{"compound": "TaNbP2", "space_group": "Pmm2", "system": "+2% uniaxial strain along [010]", "method": "MACE-MPA-0 (machine-learned potential)", "E_strain [meV atom⁻¹]": 5.510, "uniaxial stress σ (positive in tension) [GPa]": 5.614}
{"compound": "Pb2ZnO3", "space_group": "P4mm", "system": "using the Sn2ZnO3 cell parameters", "method": "rev-vdW-DF2", "mean NN distance [Å]": 2.150, "avg. NN distance at the Pb site (4 neighbors) [Å]": 2.313}